Simulation summary

bare Mo(110) vs. a-SiO2 (4.1 OH/nm²), initial uptake of MoCl5 after the inhibitor benzotriazole (100 Pa; a full layer wherever it stays), precursor supplied at 10 Pa by transition-state theory on optB88-vdW//r²SCAN+rVV10 (no better than guessing on published processes) (remark: r2SCAN+rVV10 missed its lab check on sticking probabilities; first steps on ideal surfaces, not a film's selectivity; one patch of a glass that a learned potential made; the slab has a lower form; this approach missed its lab check on selectivity; uptake on Mo(110) may be too high; uptake on SiO2 may be too low) → log10 of the relative uptake rate on Mo(110) versus SiO2 at 250 °C 3.2, log10 of the relative uptake rate on Mo(110) versus SiO2 at 400 °C 3.6